DFT results

AuZn (P63/mmc), (10-10) surface, 6.8 Å film / RPBE (remark: doubtful: it includes the strain energy of another functional's geometry) / surface formation energy 0.5 J/m^2
monoclinic ordered In0.75Ga0.25As (Cm), (010)-oriented surface, t_film = 10.6 Å / vdW-DF-cx (remark: doubtful: it includes the strain energy of another functional's geometry) / surface formation energy 0.6 J/m^2
HgZnTe2 (R3m), (11-20) surface, 6.7 Å film / PBE+D3 (remark: doubtful: it includes the strain energy of another functional's geometry) / surface formation energy 0.3 J/m^2
low quartz (SiO2), (0001)-oriented surface, t_film = 5.5 Å / GGA-PBEsol / surface formation energy 2.4 J/m^2; vs experiment: SiO2 (quartz, P3121): mean surface energy = 0.78 J/m² (powder)
orthorhombic TiSi (Cmmm), (010)-oriented surface, t_film = 6.3 Å / GGA-PBEsol (remark: doubtful: it includes the strain energy of another functional's geometry) / surface formation energy 1.4 J/m^2
orthorhombic Fe2PtPd (Pmmm), (110)-oriented surface, t_film = 6.5 Å / MACE-MPA-0 (machine-learned potential) / surface formation energy 1.6 J/m^2
ZB InP, (110)-oriented surface, t_film = 10.4 Å / PET-OMAD-S (machine-learned potential) / surface formation energy 0.7 J/m^2; vs experiment: surface energy = 0.86 J/m² (single crystal, (110) face, indentation bend fracture)
SnSi2CGe2 (Imm2), (010) surface, 7.7 Å film / GGA-PBEsol / surface formation energy 1.0 J/m^2
fluorite-type PtSn2 (Fm-3m), (111) surface, 3.8 Å film / PET-OMAD-S (machine-learned potential) / surface formation energy 0.7 J/m^2
IrCoSi2 (P21), (100) surface, 9.2 Å film / LDA (remark: doubtful: it includes the strain energy of another functional's geometry) / surface formation energy 2.8 J/m^2
2H-AlN, (11-20)-oriented surface, t_film = 9.4 Å / GGA-PBE / surface formation energy 2.2 J/m^2
orthorhombic Ni2AlBi (Pmn21), (100)-oriented surface, t_film = 7.9 Å / RPBE (remark: doubtful: it includes the strain energy of another functional's geometry) / surface formation energy 0.8 J/m^2